First-principles data

compound	symmetry	case	method	result
BaMg11Au	C2/m	-	r²SCAN	volume 24 Å³ per atom
SeI2	Fd-3m	-	r2SCAN+rVV10	electron density of states mass 0.19 m_e; effective density of conduction states at 300 K 2.1e+18 per cm³; distance to the next conduction band 3.20 eV; hole mass 1.1 m_e; hole density of states mass 4.6 m_e; effective density of valence states at 300 K 2.5e+20 per cm³
NaCaFeAmO6	F-43m	-	r2SCAN+U	site moments (Fe) 3.77 μB; site moments (Am) 3.48 μB
spinel MnSc2S4	-	-	r²SCAN	mean Bader basin volume (Mn) 14.4 Å³; mean Bader basin volume (Sc) 10.1 Å³; mean Bader basin volume (S) 28.6 Å³
Bi3NbO7	P-1	-	r²SCAN	bulk modulus 84 GPa
CaLaNi8B2	P6/mmm	-	r²SCAN	reflectance (450 nm) 53 %; reflectance (550 nm) 62 %; reflectance (633 nm) 59 %; reflectance (650 nm) 58 %
Ga2Ti5N3	R-3m	-	r²SCAN	electrons per atom (filled shells, N 2p) 4.1; band centre from the Fermi level (filled shells, N 2p) -5.64 eV
Sr2ScPd3Sb4	P-4m2	-	r²SCAN	formation energy -0.9 eV per atom
YPt2In2	P-3m1	-	r²SCAN	states at the Fermi level 0.27 per eV per atom
BaSrSi	Pnma	-	r²SCAN	distance to the next valence band 0.00 eV
K3Ho3US8	R-3m	-	r2SCAN+rVV10	electron density of states mass 8.5 m_e; effective density of conduction states at 300 K 6.2e+20 per cm³; distance to the next conduction band of its spin 0.12 eV; hole mass 22 m_e; hole density of states mass 11 m_e; effective density of valence states at 300 K 8.7e+20 per cm³
V5Fe4Co	P4/mmm	-	r²SCAN	interband ε2 (3 eV) 25; interband ε2 (5 eV) 9.2
FeRh4Cu	P4/mmm	-	r²SCAN	magnetic moment 0.0 μB per atom
Cr5CoRh6	Immm	-	r²SCAN	electrons per atom (filled shells, Cr 3d) 4.9; band centre from the Fermi level (filled shells, Cr 3d) -1.99 eV; electrons per atom (filled shells, Co 3d) 7.6; band centre from the Fermi level (filled shells, Co 3d) -2.92 eV; electrons per atom (filled shells, Rh 4d) 8.3; band centre from the Fermi level (filled shells, Rh 4d) -2.88 eV
Ca2Ga2Se2S3	P-3m1	-	r2SCAN+rVV10	bulk over shear modulus 1.83; longitudinal sound speed 4.32 km/s; transverse sound speed 2.43 km/s; mean sound speed 2.70 km/s; Debye temperature 279 K; minimum lattice thermal conductivity 0.61 W/(m K)
ZnFe3(P2O7)2	P21/c	-	r2SCAN+U	distance to the next valence band of its spin 0.00 eV; distance to the valence top of the other spin 0.86 eV
Ti5PdZn4	Pmmm	-	r²SCAN	resistivity times mean free path along worst axis 17.6 ×10⁻¹⁶ Ω m²
K2La4Cu4S9	C2/m	-	r²SCAN	nearest neighbours (Cu–S) 2.26 Å; nearest neighbours (La–S) 2.80 Å; nearest neighbours (K–S) 3.25 Å
LaSc2O4	Cmcm	-	r²SCAN	wavelength (dip in reflectance) 550 nm; reflectance (dip in reflectance) 5 %
Ti2Pd3Cu3	R32	-	r²SCAN	colour CIELAB (L*) 76; colour CIELAB (a*) 8; colour CIELAB (b*) -1; colour CIELAB (C*) 8
Cu3Ag	C2/m	-	r²SCAN	plasma frequency 8.18 eV; rms Fermi velocity 11.0 ×10⁵ m/s; resistivity times mean free path 8.33 ×10⁻¹⁶ Ω m²; lowest plasma frequency 8.03 eV; highest plasma frequency 8.43 eV; resistivity times mean free path along best axis 8.01 ×10⁻¹⁶ Ω m²
YV6Sn6	P6/mmm	-	r²SCAN	electrons per atom (filled shells, Sn 5p) 2.9; band centre from the Fermi level (filled shells, Sn 5p) -2.97 eV
CaFeOSe	Pnma	-	r²SCAN	formation energy -1.8 eV per atom
ZrPd5Au6	Immm	-	r²SCAN	states at the Fermi level per eV per atom of its element (Zr 4d) 0.72; states at the Fermi level per eV per atom of its element (Pd 4d) 0.32; states at the Fermi level per eV per atom of its element (Au 5d) 0.12
Zr2AgIn2	C2/m	-	r²SCAN	reflectance (450 nm) 51 %; reflectance (550 nm) 51 %; reflectance (633 nm) 52 %; reflectance (650 nm) 52 %
Cs2GeOSeS	C2/m	-	r2SCAN+rVV10	electron effective mass 0.44 electron masses
Ca5MnN5	Pbcm	-	r²SCAN	distance to the next valence band of its spin 0.00 eV
Er3Os4Ge13	Pm-3n	osmium-189 Mössbauer spectra	r²SCAN	isomer shift against a source of ¹⁸⁹Ir (Os) 0.32 mm/s
Ni4IrPt3	C2/m	-	r²SCAN	bulk modulus 243 GPa
Ba7Au5	C2/m	-	r²SCAN	volume 41 Å³ per atom
TlC6OF5	P-1	-	r2SCAN + SOC	valence spin splitting 0.00 meV; valence spin splitting coefficient α 0.00 eV Å; conduction spin splitting 0.00 meV; conduction spin splitting coefficient α 0.00 eV Å
ZnCo2Se4	Fd-3m	-	r²SCAN	energy above hull 24 meV/atom; cohesive energy 3.47 eV/atom; density 6.40 g/cm³